Calculated properties

Calculations on CeMgPd2As2 in P-3m1, no. 164 with HSE06 yield a largest sphere-integrated Ce moment magnitude of 0.97 Bohr magnetons. With HSE06, we obtain for SrBiFeO4 in P2_1/m, no. 11 a largest sphere-integrated Fe moment magnitude of 3.73 Bohr magnetons and a largest sphere-integrated O moment magnitude of 0.23 Bohr magnetons. With HSE06, we obtain for copper germanate (CuGeO3) in P-1, no. 2 a largest sphere-integrated Cu moment magnitude of 0.78 Bohr magnetons. With HSE06, we obtain for FrAgF5 in Immm, no. 71 a largest sphere-integrated Ag moment magnitude of 0.29 Bohr magnetons. With HSE06, we obtain for CeYbS3 in Cmcm, no. 63 a largest sphere-integrated Ce moment magnitude of 0.97 Bohr magnetons and a largest sphere-integrated Yb moment magnitude of 0.97 Bohr magnetons. With HSE06, we obtain for CaCoF4 in I41/a a largest sphere-integrated Co moment magnitude of 2.61 Bohr magnetons. Calculations on Ba5ScTi4O15 in Cm with HSE06 yield a largest sphere-integrated O moment magnitude of 0.15 Bohr magnetons. With HSE06, we obtain for SrYMn2O6 in Pmn21 a largest sphere-integrated Mn moment magnitude of 3.14 Bohr magnetons. With HSE06, we obtain for Cs2RbPdO2 in Pnnm, no. 58 a largest sphere-integrated Pd moment magnitude of 0.51 Bohr magnetons and a largest sphere-integrated O moment magnitude of 0.21 Bohr magnetons. Calculations on RbHfH2Cl8 in P-1 with HSE06 yield a largest sphere-integrated Cl moment magnitude of 0.38 Bohr magnetons. With HSE06, we obtain for Ni2PuO6 in Pnnm, no. 58 a largest sphere-integrated Pu moment magnitude of 1.54 Bohr magnetons, a largest sphere-integrated Ni moment magnitude of 1.42 Bohr magnetons and a largest sphere-integrated O moment magnitude of 0.16 Bohr magnetons. Calculations on La2CoIrO6 in P21/c with HSE06 yield a largest sphere-integrated Co moment magnitude of 2.62 Bohr magnetons, a largest sphere-integrated Ir moment magnitude of 0.53 Bohr magnetons and a largest sphere-integrated O moment magnitude of 0.12 Bohr magnetons.